{"compound": "reaction Ru(Me-amd)2(CO)2* → Ru(Me-amd)(CO)2* + Me-amd* on Ru(0001) precovered with 5.0 O per nm²", "system": "1.59 nm² cell, Me-amd: N,N'-dimethylacetamidinate", "method": "optB88-vdW//rev-vdW-DF2", "remark": "the same calculation in rev-vdW-DF2 missed its lab check on clean surfaces' barriers; the clean surface was searched harder than the layer", "transition-state destabilization relative to the clean surface, both energies referenced to the gas (positive = less stable) [eV]": 1.11}